Computed values

Crystal; Symmetry; Method; Remark; Result
B2SbAs; P-4m2; r2SCAN+D3(BJ); -; elastic Debye temperature θD 571.0 K
W6Mo; C2/m; DFT-PBEsol; -; elastic Debye temperature θD 384.8 K
CsRb2TaO8; I-42m; DFT (LDA); -; elastic Debye temperature θD 231.5 K
MoW2O9; Cmmm; PET-MAD-S 1.6 (machine-learned potential); -; elastic Debye temperature θD 594.1 K
InGa2AlO6; Cm; SevenNet-0 (machine-learned potential); -; elastic Debye temperature θD 479.1 K
Ba4I5Cl3; Pm; PET-OMAD-S (machine-learned potential); -; elastic Debye temperature θD 143.8 K
Hf2SiGeO8; Cmmm; DFT-PBEsol; -; "elastic Debye temperature θD 612.1 K; hole effective mass mh* harmonically averaged over directions 1.731 m0"
Li2TaNbO6; R3; PET-MAD-S 1.6 (machine-learned potential); -; elastic Debye temperature θD 529.5 K
ordered Ga0.5Al0.5Sb; Pmc21; SevenNet-l3i5 (machine-learned potential); -; elastic Debye temperature θD 206.7 K
CdPb2Cl6; P-31m; DFT-PBEsol; -; elastic Debye temperature θD 166.3 K
AlInGaTe2S2; Pm; PET-OMat-S (machine-learned potential); -; elastic Debye temperature θD 155.6 K
Nb2VSnO8; Imm2; SevenNet-0 (machine-learned potential); -; elastic Debye temperature θD 475.9 K
Na2ZrSe3; P-1; MACE-MPA-0 (machine-learned potential); -; elastic Debye temperature θD 236.8 K
In2GaPAs2; Imm2; DFT-PBE; doubtful; elastic Debye temperature θD 275.5 K
Na3AsSe4; P-421c; DFT-PBE; -; elastic Debye temperature θD 158.4 K
Ag2Ni2Cd3Sn3; Pm; MACE-MPA-0 (machine-learned potential); -; elastic Debye temperature θD 190.7 K